Simulation summary

| crystal | space group | case | method | result |
|---|---|---|---|---|
| Zn$_{2}$SiO$_{4}$ (zinc orthosilicate) | I$\bar{4}$2m | (101) facet, 4.0 Å film | BEEF-vdW | E$_{vac}$ − E$_{VBM}$ 7.11 eV |
| SrRhAuGa2 | P4/nmm | - | BEEF-vdW | density of electronic states g(E) within roughly 0.4 eV on either side of the Fermi level 0.402 states/eV per atom |